Ga2InAs2Sb [P3m1] | DFT (PBE) | N(E) within ~0.4 eV of EF: 0.030 states/eV per atom
SnPb3S4 [Pm-3m] | DFT (r2SCAN) | E_f: -0.59 eV atom⁻¹
(100)-oriented SnSi2 surface [Imma], H-terminated 4.0 Å slab | DFT (PBEsol) | surface energy referenced to the bulk and molecular H2: 0.204 J/m²
(001)-oriented rocksalt niobium monocarbide surface, film thickness 4.5 Å | DFT (PBEsol) (remark: doubtful: it includes the strain energy of another functional's geometry) | surface energy per unit area: 1.85 J/m²; vs experimental value: NbC (Fm-3m): mean surface energy 2.35 J/m²
Al4CuRu [I422], neutral ruthenium-on-copper antisite defect (Ru_Cu), 24-atom cell, chemical potentials of the pure elements | MACE-MPA-0 (machine-learned potential) | formation energy E_f: 0.18 eV
W2MoGe2Si4 [Fmm2], (100) surface, 4.6 Å film | DFT (r2SCAN) | ⟨dNN⟩: 2.545 Å | film thickness (nucleus to nucleus): 3.207 Å | shortest interatomic distance d_min: 2.444 Å
CaAgZn [C2/m] | PET-OMat-S (machine-learned potential) | atomic volume: 22.6 Å³ per atom
(11-20)-oriented AlIn2As3 surface [P3m1], film thickness 8.4 Å | DFT (PBE) (remark: doubtful: it includes the strain energy of another functional's geometry) | surface energy per unit area: 0.46 J/m²
Mg2GaAlIn2O8 [Pm] | DFT (LDA) (remark: doubtful) | directionally averaged hole effective mass (harmonic mean): 4.748 m_0
Fe2TaVO8 [Amm2] | PBE+U (remark: doubtful: it includes the strain energy of another functional's geometry) | FeVO4–FeTaO4 mixing energy (Cmcm endmembers as reference): 6.417 meV per atom
Ta2CN [P3m1], oxygen dopant on a nitrogen site (O_N), biaxial ε∥ = -3% on (0001), 25% O | DFT (PBE) | unit-cell parameter a: 3.166 Å | lattice parameter c: 6.124 Å | mean distance between the dopant and its 4 nearest neighbours: 2.183 Å | relative change in mean atomic volume: 0.895 %
tin disulfide [Fd-3m], neutral tin-on-sulfur antisite defect (Sn_S), 24-atom host supercell | DFT (PBE) | average nearest-neighbor outward relaxation at the defect site: 0.028 Å | largest displacement magnitude among host-lattice atoms: 0.562 Å